First-principles data

According to ωB97M-V//ωB97X-D3(BJ), the gas-phase dissociative electron attachment e⁻ + Si(NMe2)(OH) → Si(NMe2) + OH⁻ (remark: not checked against measurements) has a thermodynamic energy threshold E_thr at 0 K of 3.50 eV.
According to B2GP-PLYP-D3(BJ)//ωB97X-D3(BJ), the gas-phase ion-pair formation e⁻ + MoOCl(OMe) → MoO(OMe)⁺ + Cl⁻ + e⁻ (remark: not checked against measurements) has a thermodynamic energy threshold E_thr at 0 K of 8.41 eV.
At the PBE0-D3(BJ)//ωB97X-D3(BJ) level, the gas-phase dissociative ionization e⁻ + HMe-amd → CH3NHC(CH3)NCH2⁺ + H + 2 e⁻ (parent molecule: N,N'-dimethylacetamidine) shows a thermodynamic energy threshold E_thr at 0 K of 9.22 eV.
According to CCSD(T)//ωB97X-D3(BJ), e + WSCl3 → Cl + WSCl2+ + 2e (dissociative ionization, gas phase) (remark: not checked against measurements; some of this molecule's thresholds have a large triples correction) has a thermodynamic energy threshold E_thr at 0 K of 12.01 eV.
At the CCSD(T)//ωB97X-D3(BJ) level, the gas-phase ion-pair formation e⁻ + BMeCl2 → BMeCl⁺ + Cl⁻ + e⁻ (remark: not checked against measurements) shows a thermodynamic energy threshold E_thr at 0 K of 8.35 eV.
According to r2SCAN-D4//ωB97X-D3(BJ), SH⁻ formation from PCl2(SH) by gas-phase DEA with loss of neutral PCl2 (remark: not checked against measurements) has a thermodynamic energy threshold E_thr at 0 K of 0.33 eV.
At the B2GP-PLYP-D3(BJ)//ωB97X-D3(BJ) level, the gas-phase ion-pair formation e⁻ + Sn(NH2)4 → Sn(NH2)3⁺ + NH2⁻ + e⁻ (remark: not checked against measurements; a structure keeps a stray imaginary mode) shows a thermodynamic energy threshold E_thr at 0 K of 9.02 eV.
At the ωB97M-V//ωB97X-D3(BJ) level, La(OH)(g) + e⁻ → La(g) + OH⁻(g) (remark: not checked against measurements; an atom's spin-orbit lowering may be too small) shows a thermodynamic energy threshold E_thr at 0 K of 3.69 eV.
At the PBE0-D3(BJ)//ωB97X-D3(BJ) level, Br atom elimination from SiFBrI2 upon gas-phase electron capture to leave the SiFI2⁻ anion (remark: not checked against measurements) shows a thermodynamic energy threshold E_thr at 0 K of 0.73 eV.
At the ωB97M-V//ωB97X-D3(BJ) level, the gas-phase dissociative electron attachment e⁻ + IrCl2(OH) → IrCl2⁻ + OH (remark: not checked against measurements; a ground state's spin is unsure) shows a thermodynamic energy threshold E_thr at 0 K of -0.57 eV.
At the PBE0-D3(BJ)//ωB97X-D3(BJ) level, the gas-phase dissociative ionization e⁻ + SnH3Et → SnH2Et + H⁺ + 2 e⁻ (remark: not checked against measurements) shows a thermodynamic energy threshold E_thr at 0 K of 16.73 eV.
At the B2GP-PLYP-D3(BJ)//ωB97X-D3(BJ) level, the gas-phase dissociative ionization e⁻ + SnH(OH)2 → Sn(OH)2 + H⁺ + 2 e⁻ (remark: not checked against measurements) shows a thermodynamic energy threshold E_thr at 0 K of 14.35 eV.
At the ωB97M-V//ωB97X-D3(BJ) level, the gas-phase ion-pair formation e⁻ + B(allyl)Me2 → B(allyl)Me⁺ + CH3⁻ + e⁻ (remark: not checked against measurements) shows a thermodynamic energy threshold E_thr at 0 K of 10.24 eV.
According to PBE0-D3(BJ)//ωB97X-D3(BJ), the gas-phase dissociative ionization e⁻ + MoCl(PMe3) → Mo(PMe3)⁺ + Cl + 2 e⁻ (remark: not checked against measurements) has a thermodynamic energy threshold E_thr at 0 K of 9.90 eV.
According to CCSD(T)//ωB97X-D3(BJ), Cl⁺ fragment ion production via e⁻ + SiCl3(NH3) → SiCl2(NH3) + Cl⁺ + 2e⁻ in the gas phase (remark: not checked against measurements) has a thermodynamic energy threshold E_thr at 0 K of 15.10 eV.
At the PBE0-D3(BJ)//ωB97X-D3(BJ) level, the reaction HfF4(AsH3)(g) + e⁻ → HfF4(g) + AsH3⁺(g) + 2e⁻ (remark: not checked against measurements) shows a thermodynamic energy threshold E_thr at 0 K of 10.01 eV.
At the r2SCAN-D4//ωB97X-D3(BJ) level, the gas-phase dissociative ionization e⁻ + MeNO2 → NO2⁺ + CH3 + 2 e⁻ (parent molecule: nitromethane) shows a thermodynamic energy threshold E_thr at 0 K of 11.88 eV.
At the ωB97M-V//ωB97X-D3(BJ) level, S atom elimination from WOS upon gas-phase electron capture to leave the WO⁻ anion (remark: not checked against measurements; a ground state's spin is unsure; spin-contaminated) shows a thermodynamic energy threshold E_thr at 0 K of 3.64 eV.
At the r2SCAN-D4//ωB97X-D3(BJ) level, the gas-phase dissociative electron attachment e⁻ + SH(NEtMe) → SH + NEtMe⁻ (remark: not checked against measurements) shows a thermodynamic energy threshold E_thr at 0 K of 1.74 eV.
At the B2GP-PLYP-D3(BJ)//ωB97X-D3(BJ) level, e + RuBr2(CO)3 → Br + RuBr(CO)3+ + 2e (dissociative ionization, gas phase) (remark: not checked against measurements) shows a thermodynamic energy threshold E_thr at 0 K of 10.57 eV.
According to PBE0-D3(BJ)//ωB97X-D3(BJ), the gas-phase ion-pair formation e⁻ + RuF(OH) → Ru(OH)⁺ + F⁻ + e⁻ (remark: not checked against measurements) has a thermodynamic energy threshold E_thr at 0 K of 9.48 eV.
According to r2SCAN-D4//ωB97X-D3(BJ), the gas-phase dissociative electron attachment e⁻ + Si(NHSiMe3) → Si⁻ + NHSiMe3 (remark: not checked against measurements) has a thermodynamic energy threshold E_thr at 0 K of 2.96 eV.
At the r2SCAN-D4//ωB97X-D3(BJ) level, the gas-phase dissociative electron attachment e⁻ + GaMe(AsH3) → Ga(AsH3)⁻ + CH3 (remark: not checked against measurements) shows a thermodynamic energy threshold E_thr at 0 K of 1.73 eV.
According to CCSD(T)//ωB97X-D3(BJ), F⁺ fragment ion production via e⁻ + SbH2F → SbH2 + F⁺ + 2e⁻ in the gas phase (remark: not checked against measurements) has a thermodynamic energy threshold E_thr at 0 K of 21.69 eV.